Simulation summary

[r2SCAN+rVV10] shorted thin-film capacitor of wurtzite-structured ZnO(0001) with C-terminated TiC(111) as top and bottom electrodes, 8 cation planes thick, rock-salt TiC strained to fit the film, abrupt single-domain model, at the interface that the polarization points toward (remark: not checked against measurements; the electrode is strained by up to 5.7%; an electrode reconstructed): number of contacts per unit area between film Zn and electrode C atoms = 11.1 per nm², minimum d(Zn–C) across the interface (film Zn, electrode C) = 2.03 angstrom, average Zn(film)–C(electrode) bond length = 2.03 angstrom, number of contacts per unit area between film Zn and electrode Ti atoms = 33.3 per nm², minimum d(Zn–Ti) across the interface (film Zn, electrode Ti) = 3.19 angstrom, average Zn(film)–Ti(electrode) bond length = 3.22 angstrom